Simulation summary

1. LiIrO3 [Fddd, #70]: DFT (r2SCAN) density 7.39 g/cm³, cohesive energy 4.63 eV/atom, states at Fermi level 0.09 per eV per atom
2. Ti4Fe3Cu [Im-3m]: DFT (r2SCAN) volume 13.7 Å³ per atom